Simulation summary

(113) orthorhombic MgPd₂Sn₂ surface in Pmmn by r2SCAN -> workfunction 4.4 eV
(110) tetragonal Al₂IrO₆ surface in P4₂/mnm by r2SCAN -> workfunction 6.9 eV